Computed values

- AuRhNb [I4mm]: HSE06 calculated band gap 0.00 eV
- TaNb2CrN2 [P4/nmm], (100) surface, 6.1 Å film: GGA-PBEsol calculated band gap 0.00 eV
- LaOs2Cu2C [P4/mmm]: HSEsol+SOC calculated band gap 0.00 eV
- AlNi8 [I4/mmm], (001) face, 5.2 Å thin film: PBEsol+DMFT calculated band gap 0.00 eV